Task: estimate the HSE06@PBE result for a 2D slab of GeBiSbTe4 (strained +0.5% along both in-plane axes) (remark: doubtful).
Answer: E<sub>vac</sub> − E<sub>CBM</sub> 4.61 eV